| Crystal | Symmetry | Functional | Density of states within about 0.4 eV of the Fermi level [states/eV per atom] |
|---|---|---|---|
| Ca2VIr3 | P6_3/mmc | r2SCAN+SOC | 0.711 |